Computed values

formula; system; theory; remark; mixing energy relative to isostructural PtSe₂ and PtS₂ sheets [meV per atom]
Pt3SeS5; sheet; revPBE; doubtful: it includes the strain energy of another functional's geometry; 4.806
Pt₃Se₂S₄; ultrathin sheet; PW91; doubtful: it includes the strain energy of another functional's geometry; 3.671